Simulation summary

Crystal; Space group; Theory; Remark; Result
Nb2Rh2InSb (niobium rhodium indium antimonide); I-42d; r2SCAN; -; "gap slope with pressure -0.7 meV/GPa; calculated gap slope with log volume 0.11 eV; calculated least direct gap slope with log volume 0.11 eV; hydrostatic bulk modulus 167 GPa"
InGa3N4 (indium gallium nitride); Cm; r2SCAN; -; "gap slope with pressure 28.7 meV/GPa; calculated gap slope with log volume -5.09 eV; calculated least direct gap slope with log volume -5.09 eV; hydrostatic bulk modulus 178 GPa"
C12H22CaO14; C2; r2SCAN+rVV10; -; "gap slope with pressure -9.6 meV/GPa; calculated gap slope with log volume 0.24 eV; calculated least direct gap slope with log volume -0.05 eV; hydrostatic bulk modulus 25.0 GPa"
In7Se10 (indium selenide); R32; r2SCAN+rVV10; -; "gap slope with pressure -2.4 meV/GPa; calculated gap slope with log volume 0.05 eV; calculated least direct gap slope with log volume 0.11 eV; hydrostatic bulk modulus 21.4 GPa"
SrBeF4 (strontium beryllium fluoride); P21/c; r2SCAN; -; "gap slope with pressure 83.8 meV/GPa; calculated gap slope with log volume -4.69 eV; calculated least direct gap slope with log volume -4.69 eV; hydrostatic bulk modulus 56.0 GPa"
YBO2Te; Cmc21; r2SCAN; -; "gap slope with pressure -60.0 meV/GPa; calculated gap slope with log volume 2.37 eV; calculated least direct gap slope with log volume 2.69 eV; hydrostatic bulk modulus 39.4 GPa"
Al1 As2 K1 O7; P-1; r2SCAN; -; "gap slope with pressure 55.4 meV/GPa; calculated gap slope with log volume -3.00 eV; calculated least direct gap slope with log volume -3.05 eV; hydrostatic bulk modulus 54.1 GPa"
NH4FePO4·H2O; Pc; r2SCAN+U+rVV10; -; "gap slope with pressure 73.6 meV/GPa; calculated gap slope with log volume -3.86 eV; calculated least direct gap slope with log volume -3.89 eV; log moment slope with log volume 0.02; hydrostatic bulk modulus 52.5 GPa"
Ag1 Ge1 In1 S3; Cmcm; r2SCAN; -; "gap slope with pressure -62.2 meV/GPa; calculated gap slope with log volume 2.37 eV; calculated least direct gap slope with log volume 2.41 eV; hydrostatic bulk modulus 38.1 GPa"
Na4TiO4; P-1; r2SCAN; -; "gap slope with pressure 62.4 meV/GPa; calculated gap slope with log volume -3.60 eV; calculated least direct gap slope with log volume -3.66 eV; hydrostatic bulk modulus 57.8 GPa"
CaNb2N4; Cmcm; r2SCAN; -; "gap slope with pressure -17.2 meV/GPa; calculated gap slope with log volume 3.43 eV; calculated least direct gap slope with log volume 2.69 eV; hydrostatic bulk modulus 200 GPa"
La1 P2 S6 Tl1; P21/c; r2SCAN+rVV10; -; "gap slope with pressure -61.4 meV/GPa; calculated gap slope with log volume 1.81 eV; calculated least direct gap slope with log volume 1.83 eV; hydrostatic bulk modulus 29.5 GPa"
Ca(H2SO4)2(HSO4)2; P-1; r2SCAN+rVV10; -; "gap slope with pressure 102 meV/GPa; calculated gap slope with log volume -1.61 eV; calculated least direct gap slope with log volume -1.54 eV; hydrostatic bulk modulus 15.8 GPa"
C2H8Br3CuNO; P-1; r2SCAN+rVV10; -; "gap slope with pressure -23.1 meV/GPa; calculated gap slope with log volume 0.38 eV; calculated least direct gap slope with log volume 0.33 eV; log moment slope with log volume 0.04; hydrostatic bulk modulus 16.3 GPa"
monoclinic CsHSO4; -; r2SCAN; -; "gap slope with pressure 239 meV/GPa; calculated gap slope with log volume -4.24 eV; calculated least direct gap slope with log volume -4.19 eV; hydrostatic bulk modulus 17.7 GPa"
Bi2Sn3Te6; R-3m; r2SCAN+rVV10; -; "gap slope with pressure -74.3 meV/GPa; calculated gap slope with log volume 2.61 eV; calculated least direct gap slope with log volume 2.61 eV; hydrostatic bulk modulus 35.2 GPa"
Sr2MnMoO6; I4/m; r2SCAN+U; -; "gap slope with pressure 12.7 meV/GPa; calculated gap slope with log volume -1.96 eV; calculated least direct gap slope with log volume -3.98 eV; log moment slope with log volume 0.30; hydrostatic bulk modulus 155 GPa"
Rb2LiAlAs2 (rubidium lithium aluminum arsenide); Ibam; r2SCAN+rVV10; -; "gap slope with pressure 211 meV/GPa; calculated gap slope with log volume -5.65 eV; calculated least direct gap slope with log volume -5.29 eV; hydrostatic bulk modulus 26.7 GPa"
Ti2Mn2Ir2GaAl; C222; r2SCAN; -; "gap slope with pressure -3.5 meV/GPa; calculated gap slope with log volume 0.59 eV; calculated least direct gap slope with log volume 1.09 eV; log moment slope with log volume 0.81; hydrostatic bulk modulus 168 GPa"
AgMnSnS4 (silver manganese tin sulfide); Imma; r2SCAN; -; "gap slope with pressure -22.4 meV/GPa; calculated gap slope with log volume 1.54 eV; calculated least direct gap slope with log volume 1.49 eV; log moment slope with log volume 0.42; hydrostatic bulk modulus 68.9 GPa"
O21 Se6 Sr4 V2; Fdd2; r2SCAN; -; "gap slope with pressure -17.1 meV/GPa; calculated gap slope with log volume 0.52 eV; calculated least direct gap slope with log volume 0.31 eV; hydrostatic bulk modulus 30.3 GPa"
Lu1 O9 P3; Cc; r2SCAN; -; "gap slope with pressure 49.2 meV/GPa; calculated gap slope with log volume -1.84 eV; calculated least direct gap slope with log volume -1.89 eV; hydrostatic bulk modulus 37.4 GPa"
La11Y5O24; C2; r2SCAN; -; "gap slope with pressure -2.0 meV/GPa; calculated gap slope with log volume 0.25 eV; calculated least direct gap slope with log volume -0.31 eV; hydrostatic bulk modulus 124 GPa"
orthorhombic NdMnO3; -; r2SCAN+U; "4f levels left out; 4f moments left out"; "gap slope with pressure -56.7 meV/GPa; calculated gap slope with log volume 8.36 eV; calculated least direct gap slope with log volume 7.96 eV; log moment slope with log volume 0.15; hydrostatic bulk modulus 147 GPa"